Simulation summary

formula  system  theory  remark  initial-state oxygen 1s core-electron binding energy minus its mean value in the film without defects [eV]  initial-state O 1s core-level binding energy shift relative to the same atom in the defect-free structure [eV]
amorphous gallium zinc oxide with an atomic Ga:Zn ratio of 5:1  O atom (bonded to 3 Ga; 3.18 Å from the defect) at interstitial H (charge -1; as a hydroxyl; nearest metals Ga at 2.4 Å, Ga at 2.5 Å, Ga at 2.9 Å, Ga at 3.0 Å and Ga at 3.2 Å)  DFT (r2SCAN)  not checked against measurements; a learned potential made the glass; metals trap two of the electrons; includes a lasting rearrangement of the glass; without the cell's charged background, about 0.2 eV higher per unit of positive charge; with the core hole its sign may differ  0.05  -0.10